First-principles data

| Compound | Case | Theory | Remark | Quadrupole coupling C_Q of ¹¹⁵In [MHz] | Field-gradient asymmetry η |
|---|---|---|---|---|---|
| amorphous In-Ga-Zn-O (In:Ga:Zn = 10:1:1) | In atom (bonded to 5 O; 2.61 Å from the defect) at interstitial H (charge -1; as a hydroxyl; nearest metals In at 2.6 Å, In at 2.6 Å, In at 2.7 Å, In at 2.8 Å and In at 3.1 Å) | r²SCAN | such values missed their lab check, which had only other elements; a learned potential made the glass; it may ionize in a larger cell; metals trap two of the electrons, and in HSE06 such forms are almost never as stable as charge +1 | -194 | 0.67 |